Computed values

Y2Co17 (space group R-3m) / r2SCAN meta-GGA / density 8.21 g/cc / E_compound − E_competing phases 0 meV per atom / cohesive energy (E_coh) 4.71 eV per atom / DOS at E_F 0.92 per eV per atom; vs observed: Y2Co17 (Th2Ni17 type, P63/mmc): density 8.003 g/cm³ (X-ray density)